Calculated properties

compound  case  functional  remark  zero-point vibrational energy (ZPVE) correction to the forward barrier height, with H [eV]  zero-point energy of the transition state minus that of the reactant state, with deuterium [eV]  ZPVE correction to the reverse reaction barrier with H [eV]  ΔZPE of the reverse barrier with deuterium [eV]  ΔZPE of reaction for H [eV]  ΔE_ZPE (reaction, D) [eV]
Si dangling bond with three O back bonds near the interface of SiO2 on 4H-SiC{0001} polar faces  4.6 Å into the amorphous SiO2 from interface 1, the Si face, (0001), of 4H-SiC against SiO2, total charge 0, reaction: Si• + H2O → Si-OH + H  r2SCAN  one path at one site in one model; a higher saddle may be missing; more than one step, with one saddle converged; only H's modes are counted, with one too many at the saddle; not checked against measurements  -0.006  -0.004  0.271  0.191  -0.277  -0.196
regular Si-Si bond near the nitrided SiO2/Si(001) interface  1.2 Å into the Si from interface 1, total charge 0, reaction: Si-Si + H2S → Si-SH + H-Si  r2SCAN  one path at one site in one model; only H's modes are counted; not checked against measurements  -0.088  -0.062  -0.060  -0.043  -0.027  -0.019
Ga3≡N• dangling bond near the Si3N4/polar GaN interfaces  0.8 Å into the GaN from interface 2, the N face, (000-1), of GaN against Si3N4, total charge 0, reaction: N-H → bare N + H on a nearby anion  r2SCAN  one path at one site in one model; only H's modes are counted; not checked against measurements  -0.151  -0.107  -0.147  -0.104  -0.004  -0.003
near-interface oxygen vacancy in a-SiO2/a-InGaZnO4  3.1 Å into the amorphous InGaZnO4 from interface 2, total charge +1, reaction: H in the O vacancy → the vacancy + H on a nearby anion  r2SCAN  one path at one site in one model; the products have a lower arrangement; only H's modes are counted; not checked against measurements  -0.064  -0.045  -0.174  -0.123  0.110  0.078
O vacancy near the interface of a-Al2O3 on In2O3(001) in the bixbyite (Ia-3) structure  1.9 Å into the amorphous Al2O3 from interface 2, total charge 0, reaction: the O vacancy + H2 → 2 H on its cations  r2SCAN  one path at one site in one model; may include a change elsewhere in the stack; only H's modes are counted, with one too many at the saddle; not checked against measurements  -0.141  -0.100  -0.164  -0.116  0.023  0.016
SiO2/Si0.5Ge0.5(001) strained to Si  Si dangling bond (backed by two Si and one Ge, a model of the Pb1 centre) near the interface, 1.0 Å into the Si0.5Ge0.5 from interface 1, total charge +1, reaction: Si-H + H on an anion → bare Si + H2  r2SCAN  one path at one site in one model; the reactants have a lower arrangement; the products have a lower arrangement; a lower spin state wasn't relaxed; only H's modes are counted; the same calculation in HSE06 missed its lab check  -0.114  -0.081  0.001  0.001  -0.116  -0.082
N3≡Si• dangling bond near the Si3N4/Al0.25Ga0.75N polar-face interfaces  1.0 Å into the amorphous Si3N4 from interface 2, the N face, (000-1), of Al0.25Ga0.75N against Si3N4, total charge 0, reaction: Si• + H2O → Si-OH + H  r2SCAN  one path at one site in one model; the released atom ends up bonded, not free; only H's modes are counted; not checked against measurements  -0.167  -0.118  -0.090  -0.063  -0.078  -0.055
near-interface oxygen vacancy in a-HfO2/a-In3GaZn2O8  6.0 Å into the amorphous HfO2 from interface 2, total charge 0, reaction: the O vacancy + H2 → 2 H on its cations  r2SCAN  one path at one site in one model; an end point may not be fully relaxed; may include a change elsewhere in the stack; only H's modes are counted; not checked against measurements  -0.103  -0.073  -0.097  -0.069  -0.005  -0.004
near-interface oxygen vacancy in a-HfO2/a-InGa3Zn2O8  0.9 Å into the amorphous HfO2 from interface 2, total charge +2, reaction: H in the O vacancy + H on a nearby anion → the vacancy + H2  r2SCAN  one path at one site in one model; only H's modes are counted; not checked against measurements  -0.131  -0.093  -0.030  -0.021  -0.101  -0.071
three-coordinated Si defect (2 × N, 1 × O neighbors) near the interface of Si(001) with Si4O5N2  4.1 Å into the amorphous Si4O5N2 from interface 1, total charge 0, reaction: Si-Cl + H2O → Si-OH + HCl  r2SCAN  one path at one site in one model; an end point may not be fully relaxed; the path dips below its start; only H's modes are counted, with one too many at the saddle; not checked against measurements  -0.040  -0.028  0.056  0.039  -0.095  -0.067